Simulation summary

[DFT-r2SCAN] hexagonal SrPt2Zn3 in No. 191, neutral Sr self-interstitial, calculated in a cell of 36 atoms: average DOS within approximately ±0.4 eV of the Fermi level = 0.388 states/eV per atom